DFT results

SrV<sub>2</sub>O<sub>6</sub> (space group Cmce)
functional: r2SCAN+rVV10
magnetic moment: 0.00 Bohr magnetons per atom

Na<sub>2</sub>MnO<sub>3</sub> (space group C2/m)
functional: GGA-PBE
magnetic moment: 0.00 Bohr magnetons per atom

OsSi<sub>2</sub> (space group C2/m)
functional: r²SCAN
magnetic moment: 0.00 Bohr magnetons per atom

Rb2OsO2Cl4 (space group I4/mmm)
functional: r2SCAN+rVV10
magnetic moment: 0.00 Bohr magnetons per atom

SrOs<sub>2</sub>P<sub>2</sub> (space group I4/mmm)
functional: GGA-PBE
magnetic moment: 0.00 Bohr magnetons per atom

Eu<sub>3</sub>PI<sub>3</sub> (space group P2<sub>1</sub>/m)
functional: r2SCAN+rVV10
remark: the magnetic order is undecided
magnetic moment: 3.00 Bohr magnetons per atom

LiNi<sub>3</sub>Si (space group R3m)
functional: r²SCAN
magnetic moment: 0.00 Bohr magnetons per atom

RbAu<sub>3</sub>Se<sub>2</sub> (space group P-3m1)
functional: r²SCAN
magnetic moment: 0.00 Bohr magnetons per atom

Rb<sub>2</sub>NaCeF<sub>6</sub> (space group Fm-3m)
functional: r2SCAN+U
remark: the magnetic order is undecided
magnetic moment: 0.10 Bohr magnetons per atom

Tl<sub>2</sub>Ra<sub>2</sub>O<sub>5</sub> (space group Pbam)
functional: r²SCAN
magnetic moment: 0.00 Bohr magnetons per atom

TeS<sub>2</sub> (space group P-3m1)
functional: r2SCAN+rVV10
magnetic moment: 0.00 Bohr magnetons per atom

EuNi<sub>2</sub>Ge<sub>2</sub> (space group I4/mmm)
functional: r²SCAN
magnetic moment: 0.00 Bohr magnetons per atom

WO<sub>3</sub> (space group P-62m)
functional: r2SCAN+rVV10
magnetic moment: 0.00 Bohr magnetons per atom

LiSnTeI (space group P3m1)
functional: r2SCAN+rVV10
magnetic moment: 0.00 Bohr magnetons per atom

Pa<sub>2</sub>Mo<sub>3</sub>Si<sub>4</sub> (space group P2<sub>1</sub>/c)
functional: r²SCAN
magnetic moment: 0.00 Bohr magnetons per atom

MgPdAu (space group Pnma)
functional: r²SCAN
magnetic moment: 0.00 Bohr magnetons per atom

rhombohedral Th<sub>2</sub>Fe<sub>7</sub>
functional: r²SCAN
magnetic moment: 1.73 Bohr magnetons per atom
expt.: Th2Fe7 (Ce2Ni7 type, P63/mmc): saturation moment per atom 1.07 μB (0 K)

Ba<sub>2</sub>BN<sub>2</sub>H<sub>3</sub> (space group I4mm)
functional: r²SCAN
magnetic moment: 0.00 Bohr magnetons per atom

Ti<sub>2</sub>O (space group P-31m)
functional: r²SCAN
magnetic moment: 0.00 Bohr magnetons per atom

Ba<sub>2</sub>IrH<sub>5</sub> (space group I4mm)
functional: GGA-PBE
magnetic moment: 0.00 Bohr magnetons per atom

MnO (space group P6<sub>3</sub>/mmc)
functional: PBE+U
magnetic moment: 0.00 Bohr magnetons per atom

LiAgO<sub>2</sub> (space group F222)
functional: r²SCAN
magnetic moment: 0.00 Bohr magnetons per atom

SrMn<sub>2</sub>O<sub>4</sub> (space group P2/c)
functional: r2SCAN+U+rVV10
magnetic moment: 0.00 Bohr magnetons per atom

Sb<sub>2</sub>S<sub>3</sub> (space group C2)
functional: r2SCAN+rVV10
magnetic moment: 0.00 Bohr magnetons per atom